Simulation summary

crystal; case; method; remark; result
2H-MoSe2 (space group P63/mmc) with Sb replacing 2.08% of the Se atoms (6.7×10²⁰ cm⁻³); bulk layered material, neutral dopants in a periodic supercell, r2SCAN+rVV10 lattice constants of the pristine host; r2SCAN on r2SCAN+rVV10 geometries; the same calculation in HSE06 missed its lab check; rigid-band optical mass change on switching on spin-orbit coupling (undoped host at the same hole concentration) 0.0 %
Zn2SnO4 (P4122) with Sb on 12.5% of the Sn sites (1.5×10²¹ cm⁻³); periodic array of neutral dopants, at the undoped r2SCAN lattice; r²SCAN; the same calculation in HSE06 missed its lab check; SOC-induced change in the optical effective mass (undoped host, rigid-band approximation, same electron concentration) 0.0 %